First-principles data

## Ti₈Co₃Ni (space group C2/m)
DFT (PBEsol) results
remark: doubtful: it relaxed to a cell whose proportions differ from the given one's by over 8%
volume: 13.8 Å³/atom

## KZrTe2 (space group R3m)
MACE-MPA-0 (machine-learned potential) results
volume: 32.2 Å³/atom